Computed values

C₄Br₄S₃ (#2), under an applied pressure of 2 GPa by HSE06+D3 => calculated band gap Eg 2.43 eV
InAl3N3Sb (Cm) by HSE12s => calculated band gap Eg 0.00 eV
FePd₄Zn intermetallic (#123) by mTASK (remark: not the ground state) => calculated band gap Eg 0.00 eV
VTeS (#10), ferromagnetic (010) planes stacked antiferromagnetically by r²SCAN+D3(BJ) => calculated band gap Eg 0.00 eV
C₁₂H₈N₂Te₄ (#2), under an applied pressure of 0.5 GPa by DFT (r2SCAN) => calculated band gap Eg 0.00 eV
Ir₃Si₂ (iridium silicide) (#164), -1% isotropic strain within the (0001) plane by HSE12s => calculated band gap Eg 0.00 eV
BaPuO3 (Pm-3m) by PBEsol+U => calculated band gap Eg 1.99 eV
Ta₄IrCu₃ intermetallic (#47), under uniaxial strain of +1.5% in the [010] direction by hybrid DFT (HSE06) => calculated band gap Eg 0.00 eV
γ′-AlNi₃, -2% isotropic strain within the (001) plane by OFR2 => calculated band gap Eg 0.00 eV [expt.: unstrained AlNi3 (Cu3Au type, Pm-3m): band gap = 0 eV (a metal, no gap)]
Mg2Hg3Zn2Te7 (R3m), -0.75% biaxial strain in the (10-10) plane by hybrid DFT (HSE06) => calculated band gap Eg 0.93 eV
Fe₂AsI (#160) by SCAN => calculated band gap Eg 0.00 eV
GeBi₂Sb₂Se₇ (#156) by PBE0@PBE => calculated band gap Eg 1.01 eV